the gas-phase oxidative addition WCp2 + GeH4 → WH(GeH3)Cp2 was studied in transition-state theory with Eckart tunneling on ωB97M-V//ωB97X-D3(BJ) (remark: this method missed its lab check on rates; spin-contaminated; needs a change of spin, so may be far slower; another path, which needs no crossing of spins, may set the rate; may be far slower at low pressure; strong spin-orbit coupling is left out), where its log₁₀ reaction probability per collision (100 °C, singlet surface, high-pressure limit) equals -7.3, its log₁₀ reaction probability per collision (200 °C, singlet surface, high-pressure limit) equals -6.4, its log₁₀ reaction probability per collision (300 °C, singlet surface, high-pressure limit) equals -5.9 and its log₁₀ reaction probability per collision (400 °C, singlet surface, high-pressure limit) equals -5.4.

Within RPBE//r2SCAN+rVV10, the reaction H(g) + SiH2Cl* → SiH2* + HCl(g) (abstraction by a radical) at a surface C atom on otherwise H-covered diamond(110) (a neighbouring C bears H, 1.07 nm² cell) (remark: not checked against measurements) is found to have a reactant adsorption energy (negative if bound) of 0.08 eV, a reaction energy with both reactants and products at infinite separation of -0.38 eV, a pre-desorption reaction energy, from separated reactants to adsorbed products of -0.33 eV and an energy of desorption of the gaseous product of -0.06 eV.